Calculated properties

We ran r2SCAN on tetragonal IrFeV2 (space group No. 115) and found that its largest atomic moment is 2.93 μB, its magnetisation is 0.00 T, its size of the spin polarisation at Fermi level is 0.00 % and its lead of parallel spins over the best other order is -17 meV per magnetic atom.
When monoclinic MnZn3PrN4 (space group No. 11) is calculated with r2SCAN (remark: 4f moments left out), the largest atomic moment is 3.17 μB, the magnetisation is 0.00 T, the size of the spin polarisation at Fermi level is 0.00 % and the lead of parallel spins over the best other order is -130 meV per magnetic atom.
When CoAl2TiO6 (space group R3) is calculated with r²SCAN+U, the largest atomic moment is 2.56 μB, the magnetisation is 0.00 T and the lead of parallel spins over the best other order is -2 meV per magnetic atom.
We ran HSE06+D3 on La3MoS6 (space group P21/m) and found that its largest atomic moment is 1.43 μB and its magnetisation is 0.00 T.
When tetragonal Co2Am (space group No. 141) is calculated with r2SCAN (remark: the magnetic order is undecided), the largest atomic moment is 6.33 μB, the magnetisation is 0.89 T and the size of the spin polarisation at Fermi level is 65 %.
When monoclinic SnMn6 (space group No. 12) is calculated with r2SCAN, the largest atomic moment is 3.86 μB, the magnetisation is 0.00 T, the size of the spin polarisation at Fermi level is 0.00 % and the lead of parallel spins over the best other order is -146 meV per magnetic atom.
We ran r²SCAN+U on monoclinic VBiO3 (space group No. 14) and found that its largest atomic moment is 1.54 μB, its magnetisation is 0.00 T and its lead of parallel spins over the best other order is -0.9 meV per magnetic atom.
We ran r2SCAN on MnPdZn (space group P4/mmm) and found that its largest atomic moment is 3.92 μB, its magnetisation is 0.00 T, its size of the spin polarisation at Fermi level is 0.00 % and its lead of parallel spins over the best other order is -136 meV per magnetic atom.